First-principles data

amorphous InGaZnO$_{4}$, O atom (bonded to 1 In and 2 Ga at 1.83 to 2.20 Å), quenched structure 3, no defects / HSE06 on r2SCAN geometries (remark: such values missed their lab check; a learned potential made the glass) / ¹⁷O C_Q: 4.96 MHz